Calculated properties

BaTi(PO4)2 in C2/c was studied in an optimally tuned hybrid (PBE-based, with a spin-orbit correction), where its offset of the lowest direct gap above the band gap, calculated with the optimally tuned hybrid equals 0.02 eV.

the calcium zirconium oxide Ca3Zr2O7 in Cmcm was studied in an optimally tuned hybrid (PBE-based, with a spin-orbit correction), where its offset of the lowest direct gap above the band gap, calculated with the optimally tuned hybrid equals 0.00 eV.

Within an optimally tuned hybrid (PBE-based, with a spin-orbit correction), Mg4TeSe3 in R3m is found to have an offset of the lowest direct gap above the band gap, calculated with the optimally tuned hybrid of 0.00 eV.

Within an optimally tuned hybrid (PBE-based, with a spin-orbit correction), In3AsS3 in Cm is found to have an offset of the lowest direct gap above the band gap, calculated with the optimally tuned hybrid of 0.06 eV.